Q: What does transition-state theory on r²SCAN+rVV10 (no better than guessing on published processes) give for the initial uptake of MoO2Cl2 after the inhibitor butanal (100 Pa; a layer with a one-molecule gap in each cell wherever it stays) on clean Mo(110) vs. amorphous TiO<sub>2</sub> with 4.1 OH/nm² (under 10 Pa of precursor) (remark: this method missed its lab check on sticking probabilities; first steps on ideal surfaces, not a film's selectivity; one patch of a glass that a learned potential made; this approach missed its lab check on selectivity; uptake on Mo(110) is rough; uptake on TiO2 is rough)?
A: The log10 of the uptake selectivity for Mo(110) over TiO<sub>2</sub> (ratio of rates) at 250 °C is 0.0, the log10 of the uptake selectivity for Mo(110) over TiO<sub>2</sub> (ratio of rates) at 400 °C is 0.0 and the log10 of the uptake selectivity for Mo(110) over TiO<sub>2</sub> (ratio of rates) at 550 °C is 0.1.